Computed values

Zn₃MnSe₄ (No. 215); DFT-r2SCAN; antiferromagnetic ordering temperature: 6.8 K; T_MFA: 11 K; paramagnetic Curie–Weiss temperature: -9.6 K; bandwidth of the spin-wave dispersion: 2.8 meV; maximum magnon velocity: 0.94 km/s; slowest magnon speed: 0.59 km/s
Nb₆FeNi (No. 200); DFT-r2SCAN; antiferromagnetic ordering temperature: 353 K; T_MFA: 446 K; paramagnetic Curie–Weiss temperature: -220 K; bandwidth of the spin-wave dispersion: 101 meV; maximum magnon velocity: 40 km/s
InTiMoO₆ (No. 102); r2SCAN+U; antiferromagnetic ordering temperature: 15 K; T_MFA: 20 K; paramagnetic Curie–Weiss temperature: -10 K; bandwidth of the spin-wave dispersion: 11 meV; maximum magnon velocity: 6.5 km/s; slowest magnon speed: 3.4 km/s
NaAg₂AcF₈ (No. 97); DFT-r2SCAN; antiferromagnetic ordering temperature: 7.2 K; T_MFA: 9.2 K; paramagnetic Curie–Weiss temperature: -5.5 K; bandwidth of the spin-wave dispersion: 6.8 meV; maximum magnon velocity: 3.2 km/s; slowest magnon speed: 1.7 km/s
RbLiGd2S4 (Cmcm); DFT-r2SCAN; antiferromagnetic ordering temperature: 6.2 K; T_MFA: 9.9 K; paramagnetic Curie–Weiss temperature: -14 K; bandwidth of the spin-wave dispersion: 0.90 meV; maximum magnon velocity: 0.43 km/s; slowest magnon speed: 0.31 km/s
Co₂FeF₆ (No. 136); r2SCAN+U; antiferromagnetic ordering temperature: 40 K; T_MFA: 57 K; paramagnetic Curie–Weiss temperature: -64 K; bandwidth of the spin-wave dispersion: 10 meV; maximum magnon velocity: 3.0 km/s; slowest magnon speed: 1.8 km/s
SrMn₂(PO₄)₂ (No. 148); r2SCAN+U; antiferromagnetic ordering temperature: 110 K; T_MFA: 285 K; paramagnetic Curie–Weiss temperature: -292 K; bandwidth of the spin-wave dispersion: 29 meV; maximum magnon velocity: 9.6 km/s; slowest magnon speed: 0.44 km/s
FePtSbO₆ (No. 163); r2SCAN+U; antiferromagnetic ordering temperature: 50 K; T_MFA: 64 K; paramagnetic Curie–Weiss temperature: -75 K; bandwidth of the spin-wave dispersion: 7.1 meV; maximum magnon velocity: 4.7 km/s; slowest magnon speed: 3.4 km/s